First-principles data

Task: estimate the PBEsol with spin-orbit coupling result for RbLiCd2Bi2 (space group P-3m1) (temperature: 300, doping: 20).
Answer: electron conductivity effective mass m*_c (n = 10²⁰ cm⁻³, T = 300 K) 0.22 m0, maximum n-type power factor at room temperature (τ = 10 fs) 6.2 μW/(cm K²), n-type PF_max (best axis, 300 K, τ = 10 fs) 9.0 μW/(cm K²), conductivity effective mass at a hole concentration of 10²⁰ cm⁻³ and 300 K 0.38 m0, maximum p-type power factor at room temperature (τ = 10 fs) 18.9 μW/(cm K²) and maximum p-type power factor along the best axis at room temperature (τ = 10 fs) 25.2 μW/(cm K²)